Computed values

We ran transition-state theory on rev-vdW-DF2//r2SCAN+rVV10 on the etch step (*N)2(*NH)SiCl + H2O(g) → (*N)(*NH)SiCl(OH) + *NH (H2O breaking the Si-N back bond (to *N)) on (0001) face of beta-Si₃N₄ bearing 6.0 chlorine atoms and 6.0 NH groups per square nanometer (1.50 nm² cell) (remark: r2SCAN+rVV10 missed its lab check on barriers) and found that its log10 of the elementary-step rate per free surface site in s⁻¹ from the gas at p = 1 Torr and T = 25 °C is -31.7, its log10 of the elementary-step rate per free surface site in s⁻¹ from the gas at p = 1 Torr and T = 250 °C is -17.3, its log10 of the elementary-step rate per free surface site in s⁻¹ from the gas at p = 1 Torr and T = 600 °C is -9.6 and its log₁₀ of the surface reaction rate constant k (s⁻¹) from the adsorbed state at 25 °C is -25.7.